DFT results

When Nd₂SbO₂ in I4/mmm is calculated with DFT (r2SCAN), the bulk elastic modulus is 73 GPa.

When the hafnium manganese silicide Hf₂MnSi₂ in C2/m is calculated with DFT (r2SCAN), the bulk elastic modulus is 140 GPa.